Calculated properties

Compound & Case & Functional & Remark & Arrhenius parameter E_a of molecular desorption at 250 °C [eV] & log₁₀ of the Arrhenius prefactor for desorption of the intact molecule, in s⁻¹, at 250 °C & lg(k_des/s⁻¹), molecular desorption, T = 150 °C & lg(k_des/s⁻¹), molecular desorption, T = 250 °C & lg(k_des/s⁻¹), molecular desorption, T = 350 °C \\
\hline
a-SiO2 with a Si-CH3 coverage of 4.1 nm⁻² & MoOCl4 adsorbed, 1.45 nm² supercell & transition-state theory on r2SCAN+rVV10 & not checked against measurements; one patch of a glass that a learned potential made; the slab may have a lower form & 0.48 & 16.8 & 11.1 & 12.3 & 13.0 \\